MACE-MPA-0 (machine-learned potential) predicts that Ge substituting for Ga in Sc3GaN4 in R-3m (1 in 4) has a substitution energy of 1.06 eV.
DFT-r2SCAN predicts that Sn substituting for Al (next to 4 Ag, 1 Cu and 1 Ni) in NiAg₂Cu₂Al₅ in Cm (1 in 15) (remark: doubtful: it includes the strain energy of another functional's geometry) has a substitution energy of 0.83 eV.
PET-MAD-S 1.6 (machine-learned potential) predicts that Ag substituting for Li in LiHg₃ in P6₃/mmc (under +1.2% of biaxial strain in the (0001) plane, 1 in 6) has a substitution energy of 1.16 eV.
PET-OMat-S (machine-learned potential) predicts that Zr substituting for Hf in C15 HfZn2 in Fd-3m (1 in 8) has a substitution energy of -0.24 eV.
SevenNet-l3i5 (machine-learned potential) gives Mo substituting for Ta in TaNbC in P3m1 (1 in 9) a substitution energy of 0.77 eV.
DFT-r2SCAN predicts that As substituting for Si (site 2 of 2) in Ge5Si in P3m1 (1 in 6) has a substitution energy of 0.49 eV.
WC gives N substituting for O (site 1 of 5) in ordered KTa₀.₅Nb₀.₅O₃ in C2 (1 in 18) (remark: doubtful: it includes the strain energy of another functional's geometry) a substitution energy of 4.86 eV.
MACE-MPA-0 (machine-learned potential) predicts that P substituting for S in dihafnium sulfide (Hf₂S) in P6₃/mmc (1 in 8) has a substitution energy of 0.66 eV.